O12Pb4TiZr (P21/c) by r2SCAN+rVV10 -> formation energy from the elements -1.83 eV/atom
O7Ra2SrTi2 (I4/mmm) by DFT (r2SCAN) -> formation energy from the elements -3.26 eV/atom
Al15O40SbTi8 (Pm) by hybrid DFT (HSE06) -> formation energy from the elements -3.04 eV/atom
B2O11Si4 (P-1) by r2SCAN+rVV10 -> formation energy from the elements -2.84 eV/atom
GdGe30LiSe8Te24 (Cm) by r2SCAN+rVV10 -> formation energy from the elements -0.14 eV/atom
N7Sc5Ti4 (Cm) by DFT (r2SCAN) -> formation energy from the elements -1.84 eV/atom
Cu3Ni5W (Amm2) by DFT (r2SCAN) -> formation energy from the elements -0.01 eV/atom
V2O5·H2O (P1) by r2SCAN+D4 -> formation energy from the elements -2.02 eV/atom
Ta4HgSe (Pmma) by r2SCAN+rVV10 -> formation energy from the elements -0.16 eV/atom
C2ScW (I41/amd) by DFT (r2SCAN) -> formation energy from the elements -0.44 eV/atom
Ca2TeSe (P63/mmc) by r2SCAN+rVV10 -> formation energy from the elements -2.10 eV/atom
Ta7O13N3 (R3m) by hybrid DFT (HSE06) -> formation energy from the elements -2.39 eV/atom
Ca8PbCu7F32 (Cmmm) by hybrid DFT (HSE06) -> formation energy from the elements -3.00 eV/atom
ScInB (R-3m) by DFT (r2SCAN) -> formation energy from the elements -0.58 eV/atom
GaNbO4 (C2/m) by hybrid DFT (HSE06) -> formation energy from the elements -2.44 eV/atom
MnO2 (I4/m) by r2SCAN+U -> formation energy from the elements -1.83 eV/atom; vs measured: MnO2 (pyrolusite, P42/mnm): formation enthalpy = -520 kJ/mol, or -1.796 eV/atom (298 K)
B6Re5 (P63/mmc) by DFT (PBEsol) -> formation energy from the elements -0.37 eV/atom
NaO3Pa (R3c) by DFT (r2SCAN) -> formation energy from the elements -3.31 eV/atom
N40Si8Ta27WZn (R3m) by DFT (r2SCAN) -> formation energy from the elements -1.23 eV/atom
Ga2Mg17Se24Zn5 (Pm) by DFT (r2SCAN) -> formation energy from the elements -1.22 eV/atom
Ag8Ba2Cd6Pd3 (R-3m) by DFT (r2SCAN) -> formation energy from the elements -0.26 eV/atom
Ca2MgIr2 (Immm) by DFT (r2SCAN) -> formation energy from the elements -0.43 eV/atom
CaNa6O16S4 (P21/c) by r2SCAN+rVV10 -> formation energy from the elements -2.10 eV/atom
CdF23Mg8Na7O (Pm) by DFT (r2SCAN) -> formation energy from the elements -3.42 eV/atom